Hf5Sn2 [Cmcm] / r²SCAN / states at the Fermi level 0.55 per eV per atom
orthorhombic La2Y6Mg [Pnnm, No. 58] / r²SCAN / states at the Fermi level 1.03 per eV per atom
Ag2Br3Cl [Pm] / r2SCAN+rVV10 / states at the Fermi level 0.47 per eV per atom
monoclinic LaAg3Sn2 [C2/m, No. 12] / r²SCAN / states at the Fermi level 0.29 per eV per atom
Sr5CaMg6 [Immm] / r²SCAN / states at the Fermi level 0.84 per eV per atom
YPd9Sn2 [P4/mmm] / r²SCAN / states at the Fermi level 0.16 per eV per atom
La2RhZn4Ga3 [P-4m2] / r²SCAN / states at the Fermi level 0.39 per eV per atom
laitakarite (Bi4Se3) / r2SCAN+rVV10 / states at the Fermi level 0.045 per eV per atom